Simulation summary

a-In-Ga-O (cation ratio In:Ga = 1:2), O vacancy holding one H (charge -1; with two electrons trapped on metals); DFT (r2SCAN) (remark: not checked against measurements; a learned potential made the glass; without the cell's charged background, about 0.2 eV higher per unit of positive charge; with the core hole its sign may differ; some sites may ionize in a larger cell; some sites aren't minima in HSE06; some sites include a lasting rearrangement of the glass; most sites are probably less stable than at charge +1); initial-state O 1s binding-energy shift (averaged over the O within 4 Å of the defect, relative to the same atoms without it, mean over 25 sites) -0.06 eV; initial-state O 1s binding-energy shift (averaged over the O within 4 Å of the defect, relative to the same atoms without it, lowest of 25 sites) -0.22 eV; initial-state O 1s binding-energy shift (averaged over the O within 4 Å of the defect, relative to the same atoms without it, highest of 25 sites) 0.19 eV
amorphous oxide with a metal composition of In:Ga:Zn = 1:1:2, O atom (bonded to 1 Ga and 3 Zn; 3.59 Å from the defect) at interstitial H (charge -1; as a hydroxyl; nearest metals Ga at 2.3 Å, Ga at 2.4 Å, In at 2.8 Å, In at 2.8 Å and Zn at 2.9 Å); DFT (r2SCAN) (remark: not checked against measurements; a learned potential made the glass; it may ionize in a larger cell; metals trap two of the electrons, and in HSE06 such forms are almost never as stable as charge +1; includes a lasting rearrangement of the glass; without the cell's charged background, about 0.2 eV higher per unit of positive charge; with the core hole its sign may differ); initial-state O 1s binding-energy shift (relative to its element's mean in the defect-free film) 0.53 eV; initial-state O 1s binding-energy shift (relative to the same atom without the defect) -0.08 eV
amorphous InGaZnO<sub>4</sub> with a low mass density of 5.53 g cm⁻³, O atom (bonded to 2 In and 2 Ga; 3.35 Å from the defect) at an O vacancy with one H 2.2 Å away (charge -1; as H on metal; the missing O was bonded to 2 In and 1 Ga; the metals nearest to the vacant site are In at 1.4 Å, In at 1.9 Å, Ga at 2.9 Å, Zn at 3.0 Å and Ga at 3.1 Å); DFT (r2SCAN) (remark: not checked against measurements; a learned potential made the glass; it may ionize in a larger cell; metals trap two of the electrons, and in HSE06 such forms are almost never as stable as charge +1; without the cell's charged background, about 0.2 eV higher per unit of positive charge; with the core hole its sign may differ); initial-state O 1s binding-energy shift (relative to its element's mean in the defect-free film) -0.20 eV; initial-state O 1s binding-energy shift (relative to the same atom without the defect) -0.32 eV
a-In-Zn-O (cation ratio In:Zn = 1:2), O atom (bonded to 1 In and 3 Zn; 3.10 Å from the defect) at an O vacancy (charge 0; the missing O was bonded to 3 Zn; nearest metals Zn at 1.5 Å, Zn at 1.7 Å, Zn at 1.7 Å, Zn at 2.9 Å and Zn at 3.2 Å); DFT (r2SCAN) (remark: not checked against measurements; a learned potential made the glass; with the core hole its sign may differ); initial-state O 1s binding-energy shift (relative to its element's mean in the defect-free film) 0.39 eV; initial-state O 1s binding-energy shift (relative to the same atom without the defect) 0.09 eV
amorphous oxide with a metal composition of In:Ga:Zn = 1:2:1, O atom (bonded to 3 In; 2.99 Å from the defect) at interstitial H (charge +1; as a hydroxyl; nearest metals Ga at 2.4 Å, Ga at 2.5 Å, Zn at 2.9 Å, In at 3.1 Å and Ga at 3.2 Å); DFT (r2SCAN) (remark: not checked against measurements; a learned potential made the glass; without the cell's charged background, about 0.2 eV higher per unit of positive charge; with the core hole its sign may differ); initial-state O 1s binding-energy shift (relative to its element's mean in the defect-free film) -0.53 eV; initial-state O 1s binding-energy shift (relative to the same atom without the defect) 0.05 eV
a-In-Zn-O (cation ratio In:Zn = 5:1), O atom (bonded to 3 In; 3.91 Å from the defect) at an O vacancy holding one H (charge +1; as H on metal; the missing O was bonded to 3 In; nearest metals In at 2.1 Å, In at 2.3 Å, In at 2.4 Å, Zn at 3.1 Å and In at 3.8 Å); DFT (r2SCAN) (remark: not checked against measurements; a learned potential made the glass; without the cell's charged background, about 0.2 eV higher per unit of positive charge; with the core hole its sign may differ); initial-state O 1s binding-energy shift (relative to its element's mean in the defect-free film) 0.28 eV; initial-state O 1s binding-energy shift (relative to the same atom without the defect) 0.11 eV
amorphous In-Zn oxide (In:Zn = 1:5), O atom (bonded to 4 Zn; 3.10 Å from the defect) at an O vacancy holding two H (charge +2; as one H on metal and a hydroxyl; the missing O was bonded to 4 Zn; nearest metals Zn at 1.7 Å, Zn at 2.0 Å, Zn at 2.2 Å, Zn at 2.6 Å and In at 3.1 Å); DFT (r2SCAN) (remark: not checked against measurements; a learned potential made the glass; includes a lasting rearrangement of the glass; without the cell's charged background, about 0.2 eV higher per unit of positive charge; with the core hole its sign may differ); initial-state O 1s binding-energy shift (relative to its element's mean in the defect-free film) -0.02 eV; initial-state O 1s binding-energy shift (relative to the same atom without the defect) 0.10 eV
Ga<sub>2</sub>O<sub>3</sub> (amorphous), O atom (bonded to 3 Ga; 3.99 Å from the defect) at an O vacancy (charge 0; the missing O was bonded to 3 Ga; nearest metals Ga at 1.4 Å, Ga at 1.7 Å, Ga at 2.3 Å, Ga at 3.0 Å and Ga at 3.6 Å); DFT (r2SCAN) (remark: not checked against measurements; a learned potential made the glass; with the core hole its sign may differ); initial-state O 1s binding-energy shift (relative to its element's mean in the defect-free film) -0.24 eV; initial-state O 1s binding-energy shift (relative to the same atom without the defect) -0.08 eV
amorphous oxide with a metal composition of In:Ga:Zn = 10:1:1, O atom (bonded to 3 In and 1 Ga; to 3 In without the defect; 3.52 Å from the defect) at interstitial H (charge +1; as a hydroxyl; nearest metals Ga at 2.4 Å, In at 2.6 Å, In at 2.8 Å, In at 2.9 Å and Zn at 3.2 Å); DFT (r2SCAN) (remark: not checked against measurements; a learned potential made the glass; includes a lasting rearrangement of the glass; without the cell's charged background, about 0.2 eV higher per unit of positive charge; with the core hole its sign may differ); initial-state O 1s binding-energy shift (relative to its element's mean in the defect-free film) 0.35 eV; initial-state O 1s binding-energy shift (relative to the same atom without the defect) 0.36 eV
a-In-Ga-O (cation ratio In:Ga = 1:5), O atom (bonded to 1 In and 2 Ga; 2.72 Å from the defect) at an O vacancy (charge 0; the missing O was bonded to 1 In and 2 Ga; nearest metals Ga at 1.6 Å, Ga at 2.1 Å, In at 2.2 Å, Ga at 3.0 Å and Ga at 3.3 Å); DFT (r2SCAN) (remark: not checked against measurements; a learned potential made the glass; with the core hole its sign may differ); initial-state O 1s binding-energy shift (relative to its element's mean in the defect-free film) -0.23 eV; initial-state O 1s binding-energy shift (relative to the same atom without the defect) 0.33 eV
a-Ga-Zn-O (cation ratio Ga:Zn = 1:1), O atom (bonded to 1 Ga and 2 Zn; 2.54 Å from the defect) at an O vacancy with one H 2.2 Å away (charge -1; as H on metal; the missing O was bonded to 2 Ga and 2 Zn; the metals nearest to the vacant site are Ga at 1.4 Å, Ga at 1.6 Å, Zn at 2.1 Å, Zn at 2.6 Å and Zn at 2.7 Å); DFT (r2SCAN) (remark: not checked against measurements; a learned potential made the glass; metals trap two of the electrons; without the cell's charged background, about 0.2 eV higher per unit of positive charge; with the core hole its sign may differ); initial-state O 1s binding-energy shift (relative to its element's mean in the defect-free film) -0.21 eV; initial-state O 1s binding-energy shift (relative to the same atom without the defect) -0.08 eV
amorphous In-Zn oxide (In:Zn = 2:1), O atom (neighbours In at 2.10 Å (which has 5 O), In at 2.14 Å (5 O), In at 2.19 Å (5 O), In at 2.21 Å (6 O); 3.18 Å from the defect) at an O vacancy holding one H (charge +1; as H on metal; the missing O was bonded to 2 In and 2 Zn; nearest metals Zn at 1.8 Å, Zn at 2.0 Å, In at 2.1 Å, In at 3.0 Å and In at 3.7 Å); DFT (r2SCAN) (remark: not checked against measurements; a learned potential made the glass; includes a lasting rearrangement of the glass; without the cell's charged background, about 0.2 eV higher per unit of positive charge; with the core hole its sign may differ); initial-state O 1s binding-energy shift (relative to its element's mean in the defect-free film) 0.63 eV; initial-state O 1s binding-energy shift (relative to the same atom without the defect) 0.67 eV
a-In-Ga-O (cation ratio In:Ga = 3:1), O atom (bonded to 2 In and 2 Ga; to 2 In and 1 Ga without the defect; 3.87 Å from the defect) at an O vacancy (charge +2; the missing O was bonded to 3 In and 1 Ga; nearest metals In at 2.1 Å, In at 2.2 Å, In at 2.6 Å, Ga at 2.6 Å and In at 3.6 Å); DFT (r2SCAN) (remark: not checked against measurements; a learned potential made the glass; without the cell's charged background, about 0.2 eV higher per unit of positive charge; with the core hole its sign may differ); initial-state O 1s binding-energy shift (relative to its element's mean in the defect-free film) 0.03 eV; initial-state O 1s binding-energy shift (relative to the same atom without the defect) 0.25 eV
amorphous oxide with a metal composition of In:Ga:Zn = 3:1:1, O atom (bonded to 3 In and 1 Ga; 2.69 Å from the defect) at an O vacancy with one H 2.2 Å away (charge -1; as H on metal; the missing O was bonded to 4 In; the metals nearest to the vacant site are In at 1.8 Å, In at 2.0 Å, In at 2.4 Å, In at 2.6 Å and In at 3.7 Å); DFT (r2SCAN) (remark: not checked against measurements; a learned potential made the glass; it may ionize in a larger cell; metals trap two of the electrons, and in HSE06 such forms are almost never as stable as charge +1; without the cell's charged background, about 0.2 eV higher per unit of positive charge; with the core hole its sign may differ); initial-state O 1s binding-energy shift (relative to its element's mean in the defect-free film) 0.61 eV; initial-state O 1s binding-energy shift (relative to the same atom without the defect) 0.17 eV
amorphous oxide with a metal composition of In:Ga:Zn = 1:4:1, O atom (bonded to 3 Ga and 1 Zn; 3.07 Å from the defect) at an O vacancy holding one H (charge -1; as H on metal; the missing O was bonded to 2 Ga; nearest metals Ga at 1.9 Å, Ga at 2.3 Å, Zn at 2.6 Å, Ga at 2.9 Å and Zn at 3.0 Å); DFT (r2SCAN) (remark: not checked against measurements; a learned potential made the glass; metals trap two of the electrons, and in HSE06 such forms are almost never as stable as charge +1; without the cell's charged background, about 0.2 eV higher per unit of positive charge; with the core hole its sign may differ); initial-state O 1s binding-energy shift (relative to its element's mean in the defect-free film) -0.03 eV; initial-state O 1s binding-energy shift (relative to the same atom without the defect) -0.34 eV
amorphous oxide with a metal composition of In:Ga:Zn = 4:2:3, O atom (bonded to 3 In and 1 Zn; 3.06 Å from the defect) at an O vacancy (charge +2; the missing O was bonded to 2 In, 1 Ga and 1 Zn; nearest metals In at 2.1 Å, Zn at 2.3 Å, Ga at 2.5 Å, In at 2.7 Å and In at 3.4 Å); DFT (r2SCAN) (remark: not checked against measurements; a learned potential made the glass; without the cell's charged background, about 0.2 eV higher per unit of positive charge; with the core hole its sign may differ); initial-state O 1s binding-energy shift (relative to its element's mean in the defect-free film) 0.47 eV; initial-state O 1s binding-energy shift (relative to the same atom without the defect) -0.04 eV
amorphous oxide with a metal composition of In:Ga:Zn = 1:1:4, O atom (bonded to 1 In and 3 Zn; 3.44 Å from the defect) at an O vacancy with one H 2.9 Å away (charge -1; as H on metal; the missing O was bonded to 4 Zn; the metals nearest to the vacant site are Zn at 1.1 Å, Zn at 1.6 Å, Zn at 2.2 Å, Zn at 3.2 Å and Zn at 3.3 Å); DFT (r2SCAN) (remark: not checked against measurements; a learned potential made the glass; metals trap two of the electrons, and in HSE06 such forms are almost never as stable as charge +1; includes a lasting rearrangement of the glass; without the cell's charged background, about 0.2 eV higher per unit of positive charge; with the core hole its sign may differ); initial-state O 1s binding-energy shift (relative to its element's mean in the defect-free film) 0.28 eV; initial-state O 1s binding-energy shift (relative to the same atom without the defect) -0.18 eV
amorphous oxide with a metal composition of In:Ga:Zn = 3:2:1, O atom (bonded to 1 In, 2 Ga and 1 Zn; 2.34 Å from the defect) at an O vacancy holding one H (charge -1; as H on metal; the missing O was bonded to 1 In, 2 Ga and 1 Zn; nearest metals Ga at 1.8 Å, Ga at 2.2 Å, In at 2.5 Å, Ga at 3.0 Å and Zn at 3.2 Å); DFT (r2SCAN) (remark: not checked against measurements; a learned potential made the glass; it may ionize in a larger cell; metals trap two of the electrons, and in HSE06 such forms are almost never as stable as charge +1; includes a lasting rearrangement of the glass; without the cell's charged background, about 0.2 eV higher per unit of positive charge; with the core hole its sign may differ); initial-state O 1s binding-energy shift (relative to its element's mean in the defect-free film) 0.69 eV; initial-state O 1s binding-energy shift (relative to the same atom without the defect) 0.61 eV
amorphous oxide with a metal composition of In:Ga:Zn = 1:3:2, O atom (bonded to 2 Ga and 1 Zn; 2.92 Å from the defect) at interstitial H (charge +1; as a hydroxyl; nearest metals Ga at 2.4 Å, Zn at 2.6 Å, Ga at 2.7 Å, Ga at 2.9 Å and Zn at 3.0 Å); DFT (r2SCAN) (remark: not checked against measurements; a learned potential made the glass; without the cell's charged background, about 0.2 eV higher per unit of positive charge; with the core hole its sign may differ); initial-state O 1s binding-energy shift (relative to its element's mean in the defect-free film) 0.00 eV; initial-state O 1s binding-energy shift (relative to the same atom without the defect) 0.02 eV
amorphous Ga-Zn oxide (Ga:Zn = 1:2), O atom (bonded to 1 Ga and 2 Zn; 2.88 Å from the defect) at an O vacancy (charge 0; the missing O was bonded to 1 Ga and 3 Zn; nearest metals Zn at 1.4 Å, Ga at 1.7 Å, Zn at 2.5 Å, Zn at 2.7 Å and Zn at 2.8 Å); DFT (r2SCAN) (remark: not checked against measurements; a learned potential made the glass; with the core hole its sign may differ); initial-state O 1s binding-energy shift (relative to its element's mean in the defect-free film) 0.01 eV; initial-state O 1s binding-energy shift (relative to the same atom without the defect) 0.42 eV
a-In-Zn-O (cation ratio In:Zn = 1:3), O atom (bonded to 1 In and 3 Zn; 2.55 Å from the defect) at an O vacancy (charge +2; the missing O was bonded to 1 In and 3 Zn; nearest metals Zn at 2.2 Å, Zn at 2.2 Å, In at 2.6 Å, Zn at 2.6 Å and Zn at 3.5 Å); DFT (r2SCAN) (remark: not checked against measurements; a learned potential made the glass; without the cell's charged background, about 0.2 eV higher per unit of positive charge; with the core hole its sign may differ); initial-state O 1s binding-energy shift (relative to its element's mean in the defect-free film) 0.23 eV; initial-state O 1s binding-energy shift (relative to the same atom without the defect) 0.29 eV
In<sub>2</sub>O<sub>3</sub> (amorphous), O atom (bonded to 3 In; 2.32 Å from the defect) at an O vacancy holding two H (charge +2; as one H on metal and a hydroxyl; the missing O was bonded to 4 In; nearest metals In at 2.1 Å, In at 2.1 Å, In at 2.4 Å, In at 2.6 Å and In at 3.5 Å); DFT (r2SCAN) (remark: not checked against measurements; a learned potential made the glass; without the cell's charged background, about 0.2 eV higher per unit of positive charge; with the core hole its sign may differ); initial-state O 1s binding-energy shift (relative to its element's mean in the defect-free film) 0.14 eV; initial-state O 1s binding-energy shift (relative to the same atom without the defect) 0.66 eV
a-Ga-Zn-O (cation ratio Ga:Zn = 2:1), O atom (bonded to 3 Ga; 3.39 Å from the defect) at an O vacancy holding one H (charge +1; as H on metal; the missing O was bonded to 3 Ga; nearest metals Ga at 1.8 Å, Ga at 1.9 Å, Ga at 2.9 Å, Ga at 3.5 Å and Zn at 3.5 Å); DFT (r2SCAN) (remark: not checked against measurements; a learned potential made the glass; without the cell's charged background, about 0.2 eV higher per unit of positive charge; with the core hole its sign may differ); initial-state O 1s binding-energy shift (relative to its element's mean in the defect-free film) -0.44 eV; initial-state O 1s binding-energy shift (relative to the same atom without the defect) 0.07 eV
amorphous oxide with a metal composition of In:Ga:Zn = 1:3:6, O atom (bonded to 1 In, 1 Ga and 1 Zn; 3.83 Å from the defect) at an O vacancy holding one H (charge -1; as H on metal; the missing O was bonded to 3 In and 1 Zn; nearest metals In at 2.1 Å, Zn at 2.3 Å, In at 2.4 Å, In at 2.4 Å and In at 3.1 Å); DFT (r2SCAN) (remark: not checked against measurements; a learned potential made the glass; it may ionize in a larger cell; metals trap two of the electrons, and in HSE06 such forms are almost never as stable as charge +1; without the cell's charged background, about 0.2 eV higher per unit of positive charge; with the core hole its sign may differ); initial-state O 1s binding-energy shift (relative to its element's mean in the defect-free film) 0.18 eV; initial-state O 1s binding-energy shift (relative to the same atom without the defect) -0.07 eV
a-Ga-Zn-O (cation ratio Ga:Zn = 5:1), O atom (bonded to 2 Ga and 1 Zn; 3.49 Å from the defect) at an O vacancy (charge 0; the missing O was bonded to 3 Ga; nearest metals Ga at 1.5 Å, Ga at 1.6 Å, Ga at 2.3 Å, Ga at 3.4 Å and Ga at 3.4 Å); DFT (r2SCAN) (remark: not checked against measurements; a learned potential made the glass; with the core hole its sign may differ); initial-state O 1s binding-energy shift (relative to its element's mean in the defect-free film) -0.07 eV; initial-state O 1s binding-energy shift (relative to the same atom without the defect) 0.10 eV
a-In-Ga-O (cation ratio In:Ga = 2:1), O atom (bonded to 2 In and 1 Ga; to 3 In and 1 Ga without the defect; 3.07 Å from the defect) at interstitial H (charge -1; as a hydroxyl; nearest metals Ga at 2.4 Å, In at 2.5 Å, In at 2.7 Å, In at 2.9 Å and In at 3.0 Å); DFT (r2SCAN) (remark: not checked against measurements; a learned potential made the glass; the structure isn't a minimum in HSE06; it may ionize in a larger cell; metals trap two of the electrons, and in HSE06 such forms are almost never as stable as charge +1; without the cell's charged background, about 0.2 eV higher per unit of positive charge; with the core hole its sign may differ); initial-state O 1s binding-energy shift (relative to its element's mean in the defect-free film) 0.05 eV; initial-state O 1s binding-energy shift (relative to the same atom without the defect) -0.45 eV
a-Ga-Zn-O (cation ratio Ga:Zn = 1:5), O atom (bonded to 1 Ga and 2 Zn; 3.13 Å from the defect) at interstitial H (charge -1; as H on metal; nearest metals Zn at 1.6 Å, Zn at 1.7 Å, Zn at 2.8 Å, Zn at 3.1 Å and Zn at 3.2 Å); DFT (r2SCAN) (remark: not checked against measurements; a learned potential made the glass; usually not the lowest form at this charge; includes a lasting rearrangement of the glass; without the cell's charged background, about 0.2 eV higher per unit of positive charge; with the core hole its sign may differ); initial-state O 1s binding-energy shift (relative to its element's mean in the defect-free film) -0.41 eV; initial-state O 1s binding-energy shift (relative to the same atom without the defect) 0.00 eV
amorphous In-Ga-Zn oxide (In:Ga:Zn = 2:1:3), O atom (bonded to 4 Zn; 3.29 Å from the defect) at an O vacancy (charge +2; the missing O was bonded to 2 In and 2 Zn; nearest metals Zn at 1.8 Å, In at 2.6 Å, Zn at 2.6 Å, In at 2.7 Å and In at 3.4 Å); DFT (r2SCAN) (remark: not checked against measurements; a learned potential made the glass; includes a lasting rearrangement of the glass; without the cell's charged background, about 0.2 eV higher per unit of positive charge; with the core hole its sign may differ); initial-state O 1s binding-energy shift (relative to its element's mean in the defect-free film) -0.28 eV; initial-state O 1s binding-energy shift (relative to the same atom without the defect) -0.32 eV